Calculated properties

Formula	System	Theory	Remark	Areal density of contacts from the film's Zr to the electrode's Al [per nm²]	Shortest length of contacts from the film's Zr to the electrode's Al [Å]	Mean length of contacts from the film's Zr to the electrode's Al [Å]	Areal density of contacts from the film's Hf to the electrode's Al [per nm²]	Shortest length of contacts from the film's Hf to the electrode's Al [Å]	Mean length of contacts from the film's Hf to the electrode's Al [Å]
short-circuited IrAl(110)/Hf0.5Zr0.5O2(001)/IrAl(110) capacitor with a ferroelectric Pca2_1 film	8 cation planes thick, ordered alloy, CsCl-type IrAl strained to fit the film, abrupt single-domain model, polarization counted from cubic fluorite, at the interface that the polarization points toward	r2SCAN+rVV10	not checked against measurements	6.3	2.91	3.10	7.6	2.93	3.17